First-principles data

crystal & case & functional & remark & equilibrium charge state over the entire bandgap of amorphous InGaZnO4 [e] \\
\hline
an O vacancy near the interface of amorphous Al2O3 on amorphous InGaZnO4 & 5.1 Å into the amorphous Al2O3 from interface 1 & hybrid DFT (HSE06) & one site in one model; shallow levels aren't counted; a nearby site is lower; a lower state of another sort isn't counted; a lower structure may be missing & 2 \\
an O vacancy with added S near the interface of amorphous SiO2 on amorphous InGaZnO4 (model 2) & 0.5 Å into the amorphous InGaZnO4 from interface 2 & DFT (r2SCAN) & one site in one model; shallow levels aren't counted & 0.00 \\
O vacancy with added H near the amorphous HfO2/amorphous InGaZnO4 interface & depth in a-InGaZnO4 = 1.0 Å, relative to interface 1 & DFT (r2SCAN) & one site in one model; shallow levels aren't counted; the passivant doesn't stay bonded at the defect; includes a wider rearrangement of the stack & 3 \\